Simulation summary

Calculations on an isolated Pt adatom on Cu(110) under 3% biaxial compressive strain with transition-state theory on r²SCAN+rVV10 (remark: not checked against measurements; the adatom is metastable, as it's lower once it enters or rearranges the surface; the prefactor is assumed, and may be tenfold off; only a scale, as the barrier is under 3 kT) yield a surface exchange rate per path for the adatom at 400 °C of 1.1e+11 s⁻¹. Calculations on an isolated Pt adatom on Al(111) under 1.5% biaxial compressive strain with transition-state theory on r²SCAN+rVV10 (remark: not checked against measurements; the prefactor is assumed, and may be tenfold off) yield a surface exchange rate per path for the adatom at 25 °C of 530 s⁻¹, a surface exchange rate per path for the adatom at 100 °C of 46000 s⁻¹, a surface exchange rate per path for the adatom at 250 °C of 7.5e+06 s⁻¹ and a surface exchange rate per path for the adatom at 400 °C of 1.3e+08 s⁻¹. Calculations on a single Ru adatom on a pseudomorphic Ru monolayer on Pt(111) with transition-state theory on RPBE with PBEsol's prefactor (remark: not checked against measurements; the added element's arrangement is assumed; the prefactor is assumed, and may be tenfold off) yield a surface exchange rate per path for the adatom at 25 °C of 4.7e-06 s⁻¹, a surface exchange rate per path for the adatom at 100 °C of 0.018 s⁻¹, a surface exchange rate per path for the adatom at 250 °C of 220 s⁻¹ and a surface exchange rate per path for the adatom at 400 °C of 41000 s⁻¹. With transition-state theory on PBEsol with r²SCAN+rVV10's prefactor, we obtain for a single Ni adatom on Ir(100) (remark: the same calculation in r2SCAN+rVV10 missed its lab check on barriers; functionals disagree on its spin; the prefactor is assumed, and may be tenfold off) a surface exchange rate per path for the adatom at 25 °C of 1.8e-12 s⁻¹, a surface exchange rate per path for the adatom at 100 °C of 1.4e-07 s⁻¹, a surface exchange rate per path for the adatom at 250 °C of 0.052 s⁻¹ and a surface exchange rate per path for the adatom at 400 °C of 64 s⁻¹. Calculations on a single Os atom adsorbed on Au(100) with transition-state theory on PBEsol with r²SCAN+rVV10's prefactor (remark: the same calculation in r2SCAN+rVV10 missed its lab check on barriers; the adatom is metastable, as it's lower once it enters or rearranges the surface; the prefactor is assumed, and may be tenfold off; only a scale, as the barrier is under 3 kT) yield a surface exchange rate per path for the adatom at 250 °C of 2.5e+11 s⁻¹ and a surface exchange rate per path for the adatom at 400 °C of 4.5e+11 s⁻¹. With transition-state theory on RPBE with PBEsol's prefactor, we obtain for a single Fe atom adsorbed on Rh(110) (remark: the same calculation in r2SCAN+rVV10 missed its lab check on barriers; the prefactor is assumed, and may be tenfold off) a surface exchange rate per path for the adatom at 25 °C of 8.8 s⁻¹, a surface exchange rate per path for the adatom at 100 °C of 1800 s⁻¹, a surface exchange rate per path for the adatom at 250 °C of 750000 s⁻¹ and a surface exchange rate per path for the adatom at 400 °C of 2.1e+07 s⁻¹. With transition-state theory on r²SCAN+rVV10 with PBEsol's prefactor, we obtain for a single Zr adatom on W(211) (remark: this method missed its lab check on barriers; the program warned about an electronic state; the slab's magnetism may be an artefact; the prefactor is assumed, and may be tenfold off) a surface exchange rate per path for the adatom at 25 °C of 3.3e-28 s⁻¹, a surface exchange rate per path for the adatom at 100 °C of 3.5e-20 s⁻¹, a surface exchange rate per path for the adatom at 250 °C of 4.8e-11 s⁻¹ and a surface exchange rate per path for the adatom at 400 °C of 5.6e-06 s⁻¹. With transition-state theory on PBEsol with r²SCAN+rVV10's prefactor, we obtain for a single Cr atom adsorbed on Ag(100) (remark: the same calculation in r2SCAN+rVV10 missed its lab check on barriers; the prefactor is assumed, and may be tenfold off) a surface exchange rate per path for the adatom at 25 °C of 24 s⁻¹, a surface exchange rate per path for the adatom at 100 °C of 4200 s⁻¹, a surface exchange rate per path for the adatom at 250 °C of 1.5e+06 s⁻¹ and a surface exchange rate per path for the adatom at 400 °C of 3.9e+07 s⁻¹. With transition-state theory on r²SCAN+rVV10, we obtain for a single Co adatom on the Ta(110) surface whose outermost layer is one-quarter Ga (remark: not checked against measurements; the added element's arrangement is assumed; the prefactor is assumed, and may be tenfold off) a surface exchange rate per path for the adatom at 25 °C of 0.19 s⁻¹, a surface exchange rate per path for the adatom at 100 °C of 100 s⁻¹, a surface exchange rate per path for the adatom at 250 °C of 130000 s⁻¹ and a surface exchange rate per path for the adatom at 400 °C of 6.8e+06 s⁻¹. Calculations on a single Pt atom adsorbed on Nb(100) with transition-state theory on RPBE with r²SCAN+rVV10's prefactor (remark: the same calculation in r2SCAN+rVV10 missed its lab check on barriers; the prefactor is assumed, and may be tenfold off) yield a surface exchange rate per path for the adatom at 25 °C of 1.4e-11 s⁻¹, a surface exchange rate per path for the adatom at 100 °C of 6.1e-07 s⁻¹, a surface exchange rate per path for the adatom at 250 °C of 0.12 s⁻¹ and a surface exchange rate per path for the adatom at 400 °C of 110 s⁻¹. Calculations on a single Cu adatom on Mo(110) with Au in a quarter of its top layer with transition-state theory on r²SCAN+rVV10 (remark: not checked against measurements; the added element's arrangement is assumed; the prefactor is assumed, and may be tenfold off) yield a surface exchange rate per path for the adatom at 25 °C of 22000 s⁻¹, a surface exchange rate per path for the adatom at 100 °C of 1.4e+06 s⁻¹, a surface exchange rate per path for the adatom at 250 °C of 1.7e+08 s⁻¹ and a surface exchange rate per path for the adatom at 400 °C of 2.5e+09 s⁻¹.